Calculated properties

Task: estimate the PBE0-D3(BJ)/SMD//B3LYP-D4 with 12 explicit outer waters result for [VOCl<sub>2</sub>(OH)(H<sub>2</sub>O)<sub>2</sub>](aq) ⇌ [VO<sub>2</sub>Cl<sub>2</sub>]⁻(aq) + 2 H<sub>2</sub>O + H⁺(aq) (remark: the same calculation in ωB97M-V/SMD missed its lab check; the method's mean absolute error on like measurements is 2.2 log units; a species may have a lower form).
Answer: pK_a at 25 °C -4.0

Task: estimate the r²SCAN-D4//ωB97X-D3(BJ) result for the gas-phase ion-pair formation e⁻ + HfCp2(OMe) → HfCp(OMe)⁺ + Cp⁻ + e⁻ (remark: not checked against measurements).
Answer: thermodynamic threshold (T = 0 K) 8.45 eV

Task: estimate the rev-vdW-DF2 result for the bond-breaking step that turns adsorbed SiHCl<sub>3</sub> into adsorbed SiCl<sub>3</sub> plus hydrogen adatom on Co/Si-terminated CoSi(100) (remark: this method missed its lab check; it probably has a faster way to split; an earlier saddle may be higher; further bonds break past the saddle).
Answer: TS energy vs. gas-phase reactant -1.18 eV

Q: What does rev-vdW-DF2//r²SCAN+rVV10 give for the removal of one surface atom as H2O(g) on HCl-adsorbed anatase TiO<sub>2</sub>(101) (5.2 HCl/nm², initially bare) (1.16 nm² supercell) (remark: not checked against measurements; an upper bound)?
A: The E<sub>rem</sub>, lowest value among the sites found, any ligands sourced from the surface is 1.36 eV.

Q: What does r2SCAN give for a free-standing [10-10] nanowire (d = 0.95 nm) of Os (P6<sub>3</sub>/mmc) (24 atoms/cell) (remark: magnetic here, unlike the bulk, perhaps spuriously; functionals differ widely on its moments)?
A: The Fermi-level DOS per atom is 0.707 states/(eV atom).

Q: What does r²SCAN+rVV10//rev-vdW-DF2 give for the CH<sub>2</sub>C(C)CH<sub>2</sub> + O → CH<sub>2</sub>C(C)CH + OH reaction with all species adsorbed on Ru(10-11) (remark: not checked against measurements)?
A: The reaction energy with each species adsorbed separately is 0.39 eV.

Task: estimate the HISS result for Pd incorporated on the Al sublattice in alpha-Al<sub>2</sub>O<sub>3</sub> (total spin moment of 2 μB in the -1 charge state and 1 μB in the -2 charge state) (remark: such values missed their lab check).
Answer: Franck–Condon energy E<sub>FC</sub> in final charge state -1, from the ground-state geometry of initial charge state -2 1.61 eV, Huang–Rhys factor S for relaxation in charge state -1 from the geometry of charge state -2 35, ħΩ (charge -1, -1/-2 configuration coordinate) 39 meV, Franck–Condon energy E<sub>FC</sub> in final charge state -2, from the ground-state geometry of initial charge state -1 1.60 eV, Huang–Rhys factor S for relaxation in charge state -2 from the geometry of charge state -1 38 and ħΩ (charge -2, -1/-2 configuration coordinate) 35 meV

Q: What does harmonic transition-state theory on r²SCAN+rVV10//rev-vdW-DF2 give for the reaction cyclo[CCHCHCHCH]* → cyclo[CCCHCHCH]* + H* on Al-terminated γ-TiAl(110) (remark: the same calculation in rev-vdW-DF2 missed its lab check on barriers; the slab's lower magnetic state isn't used)?
A: The log10(k<sub>1</sub>/s⁻¹), forward step, T = 200 °C is 13.0, the log10(k<sub>1</sub>/s⁻¹), forward step, T = 300 °C is 13.1, the log10(k<sub>1</sub>/s⁻¹), forward step, T = 400 °C is 13.1 and the log10 k<sub>b</sub> (s⁻¹ per site, unit coverages) at 300 °C is 1.8.

Q: What does r2SCAN give for F occupying the oxygen site in a-In<sub>2</sub>O<sub>3</sub> (O site originally coordinated by four In atoms at 2.06, 2.13, 2.21 and 2.44 Å) (remark: a learned potential made the glass; not checked against measurements; one site in one model)?
A: The V_O filling energy per ½F<sub>2</sub> (charge 0 vacant, +1 occupied, ε<sub>F</sub> at the CBM, negative if energy is released) is -4.74 eV.

Task: estimate the r²SCAN+rVV10 result for polar o-HfO<sub>2</sub> co-doped on the cation sublattice with La (6.25%) and Nb (6.25%) ((001) epitaxial film, 0% biaxial strain, alloy modeled by one Hf<sub>28</sub>La<sub>2</sub>Nb<sub>2</sub>O<sub>64</sub> SQS) (remark: not checked against measurements).
Answer: a-axis lattice constant 5.257 Å, b-axis lattice parameter 5.058 Å and cell parameter c 5.081 Å

Task: estimate the r²SCAN-D4//ωB97X-D3(BJ) result for the gas-phase ion-pair formation e⁻ + LaCl2(SMe) → LaCl2⁺ + SMe⁻ + e⁻ (remark: not checked against measurements).
Answer: thermodynamic threshold (T = 0 K) 7.85 eV

Task: estimate the transition-state theory on optB88-vdW//r²SCAN+rVV10 result for the reaction Ru(tmm)(CO)3 → Ru(tmm)(CO)2* + CO (Ru(tmm)(CO)3 = tricarbonyl(trimethylenemethane)ruthenium) at a full inhibitor layer of 1,2,4-triazole (bound by triazole + OH* → C2H2N3* + H2O; 3.4 per nm²), less one molecule per cell, on amorphous SiO2 with 4.1 OH per nm² (1.45 nm² cell, gas at 10 Pa) (remark: not checked against measurements; one patch of a glass that a learned potential made; the slab has a lower form; with estimated vibrations).
Answer: log10 of the net turnover frequency in s⁻¹ at 150 °C, neglecting competing reactions -14.5, log10 of the net turnover frequency in s⁻¹ at 250 °C, neglecting competing reactions -12.1 and log10 of the net turnover frequency in s⁻¹ at 350 °C, neglecting competing reactions -10.4

Q: What does r²SCAN+rVV10 give for the reaction GeH2(g) + Cl* → GeH2Cl* (insertion in a surface bond) at a surface Si atom that is rebonded to a step on Cl-terminated Si(001)-(2×1) with rebonded SB steps (4.73 nm² supercell)?
A: The transition-state interatomic distance of the Ge–Si bond made in the reaction is 2.89 Å, the transition-state interatomic distance of the Ge–Cl bond made in the reaction is 2.21 Å, the transition-state interatomic distance of the Si–Cl bond broken in the reaction is 3.21 Å and the ν<sub>i</sub>(TS), lower bound is 208 cm^-1.

Q: What does r2SCAN give for interstitial F in amorphous InGaZnO4 of low density (5.24 g/cm³) (at a site where it rests at charge -1 as a fluoride ion, with F bonded to Ga at 2.11 Å, In at 2.17 Å, In at 2.25 Å, Fermi level at the conduction band minimum, against ½F2) (remark: a learned potential made the glass; not checked against measurements; one site in one model)?
A: The formation energy of the defect in the -1 charge state is -2.95 eV.

Task: estimate the HSE06 on r²SCAN+rVV10 geometries result for an isolated slab with 7 metal-atom layers built from bulk non-polar Pbcn HfO<sub>2</sub> in the (011) orientation (pristine surface, indexed using lattice parameters 4.9, 5.7 and 5.2 Å) (remark: not checked against measurements; the k-mesh can miss a band edge).
Answer: average bulk-based EA of the two surfaces 2.24 eV

Task: estimate the r²SCAN+rVV10 on rescaled rev-vdW-DF2 geometries result for one Mg atom filling a monovacancy 4.3 Å beneath the Rh(111) surface (remark: the same calculation in rev-vdW-DF2 missed its lab check on pure metals; the slab may have a lower magnetic state).
Answer: Mg-for-Rh substitution energy vs. solid magnesium and rhodium -0.55 eV